DFT results

When MgSn2As2 in Cmc21 (-1% uniaxial strain along [100]) is calculated with GGA-PBEsol (remark: doubtful), the E_strain is 0.501 meV per atom.
We ran PET-MAD-S 1.6 (machine-learned potential) on tetragonal BiCuAg in #139 (-1.2% uniaxial strain parallel to [100]) and found that its E_strain is 0.503 meV per atom and its axial stress under uniaxial loading (tensile positive) is -0.674 GPa.
When tetragonal Al3Cu2Pd in #123 ((001)-plane biaxial strain: -1.6%) is calculated with EAM (force field) (remark: doubtful: it relaxed to a cell whose proportions differ from the given one's by over 8%), the E_strain is 2.100 meV per atom and the mean biaxial stress (tension positive) is -1.297 GPa.
When tetragonal HfSi5N8 in #82 (+3% (001) biaxial strain, out-of-plane dimension fixed) is calculated with SCAN+rVV10, the E_strain is 30.33 meV per atom and the mean biaxial stress (tension positive) is 15.49 GPa.